First-principles data

## V2OF5 in C2, -3.6% biaxial strain in the (001) plane, other dimensions held
SevenNet-l3i5 (machine-learned potential) results
elastic strain energy: 5.186 meV/atom
average in-plane stress (σxx + σyy)/2 (tensile > 0): -1.710 GPa

## AsCdNaO4 in I-4, No. 82
MVS results
conduction-band effective mass: 0.46 mₑ

## Co2Pt in P-3m1, No. 164, -1% equibiaxial strain in (0001)
PBEsol+DMFT results
maximum dynamically screened moment of a d shell in the paramagnetic state: 0.963 μ_B
largest instantaneous d-shell magnetic moment: 1.686 μ_B
quasiparticle mass enhancement: 2.387

## Ge3S2Se2Te2 in P3m1, No. 156
r2SCAN+D3(BJ) results
E_f: -0.09 eV/atom

## BGO in I4/mmm, No. 139, +1.5% [110] uniaxial strain
HSE06+D3(BJ) results
theoretical E_gap: 2.43 eV
experiment: unstrained Bi4Ge3O12 (eulytite, I-43d): band gap 4.1 eV (298 K, approximate)

## Al2BaGa2O7 in P63/m, No. 176, P = 6 GPa
r2SCAN meta-GGA results
harmonic mean of the directional hole effective masses: 2.180 mₑ

## BiCl6Rb in R-3m, No. 166
evGW@r2SCAN results
theoretical minimum vertical band gap: 4.017 eV

## AuBiSn in R-3m, No. 166
HISS results
theoretical E_gap: 0.00 eV

## Li2UO4 in Cmmm
r2SCAN+D3(BJ) results
E_f: -2.81 eV/atom
experiment: Li2UO4 (Pnma): formation enthalpy -1968.2 kJ/mol (298.15 K)

## HgB4O7 in Cmcm
GGA-PBEsol results
conduction-band effective mass: 0.77 mₑ

## C22H14N2 in P21/c, No. 14, P = 1 GPa
TASK results
theoretical minimum vertical band gap: 2.581 eV

## Ga2Hf6Ni in P-62m, No. 189
PBEsol+DMFT results
maximum dynamically screened moment of a d shell in the paramagnetic state: 0.028 μ_B
largest instantaneous d-shell magnetic moment: 1.067 μ_B
quasiparticle mass enhancement: 1.012